Calculations on the sulfur-sulfur pair (SO–SO) in m-HfO2 (charge +1, spin 1/2, on the O site with 3 Hf at a mean 2.08 Å and the O site with 3 Hf at a mean 2.08 Å, about C1 symmetry, nucleus: O with 4 Hf at 2.14 to 2.26 Å, 2.97 Å from the atom with the most spin) with hybrid DFT (HSE06) (remark: this charge is never the stable one) yield a ¹⁷O A_iso of -9.65 MHz, an electron–nuclear dipolar coupling constant T for ¹⁷O (A∥ = A_iso + 2T) of -2.49 MHz, a Voronoi spin population of the atom of 0.019 electrons, a l = 0 projected spin population in the atom's PAW sphere of 0.001 electrons and a p-projected spin magnetization within the atom's PAW sphere of 0.012 electrons.
Calculations on an O atom (bonded to 3 In and 1 Zn; 1.92 Å from the defect) at an O vacancy (charge +2; the missing O was bonded to 4 In; nearest metals In at 1.8 Å, In at 2.4 Å, In at 2.9 Å, In at 3.0 Å and Zn at 3.2 Å) in amorphous In-Zn-O with In:Zn = 5:1 with LAK on r2SCAN geometries (remark: such values missed their lab check; a learned potential made the glass) yield a ¹⁷O quadrupole coupling C_Q (eQV_zz/h) of 3.03 MHz.
With hybrid DFT (HSE06), we obtain for the nitrogen-oxygen pair (N_i–O_i) in diamond cubic Si (spin magnetic moments of 1 and 0 μB in charge states 0 and -1, respectively) (remark: one charge is never the lowest (negative U)) a total mass-weighted distortion ΔQ (0/-1) of 2.35 amu^½ Å and a largest atom displacement on changing charge state, 0/-1 of 0.30 Å.
Calculations on interstitial N in wurtzite AlN (P63mc) (net spin 1 μB at charge -2 and 0 μB at charge -3) with DFT (r2SCAN) (remark: one charge is never the lowest (negative U); such energies were too low in their lab check) yield a vertical absorption energy for exciting an electron from the defect at charge -3 to the conduction band of 2.51 eV and a vertical emission energy for radiative hole capture at charge state -3 of 2.40 eV.